Calculated properties

r²SCAN+D3(BJ) predicts that Bi$_{2}$SO$_{6}$ in C2/c, No. 15 has an atomic volume of 12.9 Å^3/atom. DFT-HSE06 gives ordered Ge$_{0.5}$Si$_{2.5}$C in Amm2, No. 38 an atomic volume of 15.0 Å^3/atom. TM predicts that MgTaN$_{2}$ in I4$_{1}$/amd, No. 141 has a formation energy from the elements of -1.19 eV per atom. DD-r²SCANH predicts that 2H-SiC in P6$_{3}$mc, No. 186 (-1.5% biaxial strain in the (11-20) plane) has a calculated lowest direct bandgap of 5.296 eV. Measurements on unstrained SiC (3C, F-43m) find a smallest direct gap of 6.0 eV (298 K). DFT (LDA) predicts that KSnFI$_{2}$ in P2$_{1}$/m, No. 11 (remark: doubtful) has a m$_{e}$* of 0.63 m0. DD-r²SCANH gives ScAlN2 in R-3m (at 8 GPa) a calculated band gap of 1.93 eV. PBE0 predicts that BiP$_{3}$ in R3, No. 146 has a calculated band gap of 1.73 eV. DFT-r2SCAN gives Na2ZnSnSe3S in Cm a m$_{e}$* of 0.22 m0. PET-OMat-S (machine-learned potential) predicts that PdNi2Ge4 in R-3m (+4.5% biaxial strain in the (0001) plane, other dimensions held) (remark: without LO-TO splitting) has a highest-frequency Γ mode without LO–TO splitting of 218 cm^-1. rev-vdW-DF2 predicts that Ti$_{2}$MoNi in P4/mmm, No. 123 has a formation energy from the elements of -0.29 eV per atom. DFT-PBEsol predicts that HfZrSi in Ima2, No. 46 (remark: without LO-TO splitting) has a highest-frequency Γ mode without LO–TO splitting of 348 cm^-1. DFT-HSE06 predicts that Y2C electride in R-3m (+1.6% biaxial strain in the (0001) plane, other dimensions held) (remark: without LO-TO splitting) has a highest-frequency Γ mode without LO–TO splitting of 381 cm^-1. rev-vdW-DF2 gives FeCo$_{4}$Ga$_{3}$ in P4/mmm, No. 123 (remark: doubtful: it includes the strain energy of another functional's geometry) a formation energy from the elements of -0.23 eV per atom. AM05 predicts that quaternary Heusler MnCoNiSn (+1% biaxial strain in the (001) plane, other dimensions held) has a DOS near E$_{F}$ (about ±0.2 eV) of 0.873 states/eV per atom, a mean carrier speed at the Fermi energy of 3.241 10⁵ m/s, a spin polarization near the Fermi level of -44.34 %, a highest spin moment of any atom of 3.354 μ_B, an energy difference ΔE with respect to the unstrained lattice of 2.767 meV per atom and a mean in-plane normal stress in the tension-positive convention of 3.233 GPa. DFT-r2SCAN gives SbNO in Cc (+1% biaxial strain in the (001) plane, other dimensions held) an energy difference ΔE with respect to the unstrained lattice of 0.671 meV per atom and a mean in-plane normal stress in the tension-positive convention of 0.530 GPa. AM05 gives YSbO$_{4}$ in I4$_{1}$/a, No. 88 a m$_{e}$* of 0.40 m0. OFR2 gives Cs$_{2}$Au$_{2}$HfSe$_{3}$S in P1, No. 1 an atomic volume of 29.3 Å^3/atom. HISS gives Ti$_{2}$AlN in R3m, No. 160 a DOS near E$_{F}$ (about ±0.2 eV) of 0.319 states/eV per atom and a mean carrier speed at the Fermi energy of 5.154 10⁵ m/s. HSE06+D3(BJ) gives HfMoS$_{3}$Te in P3m1, No. 156 a lowest optical phonon frequency at Γ (imaginary shown as negative) of 30.24 cm^-1. r²SCAN+D3(BJ) gives GeP in C2/m, No. 12 a DOS near E$_{F}$ (about ±0.4 eV) of 0.045 states/eV per atom and a highest Γ-point phonon frequency of the simulation cell of 380.2 cm^-1. rVV10 gives ZrMoSe$_{4}$ in P$\bar{6}$m2, No. 187 a lowest optical phonon frequency at Γ (imaginary shown as negative) of 18.48 cm^-1. rSCAN predicts that KIBr2 in P63/mmc (remark: doubtful: it includes the strain energy of another functional's geometry) has a formation energy from the elements of -1.15 eV per atom. PET-MAD-S 1.6+D3(BJ) (machine-learned potential) gives ordered Cd$_{0.25}$Hg$_{0.75}$O in Pm, No. 6 (-1% biaxial strain in the (010) plane) a lowest optical phonon frequency at Γ (imaginary shown as negative) of 21.85 cm^-1. DFT-HSE06 gives LaCuO$_{2}$ in P6$_{3}$/mmc, No. 194 (+1% biaxial strain in the (0001) plane) a calculated lowest direct bandgap of 3.920 eV.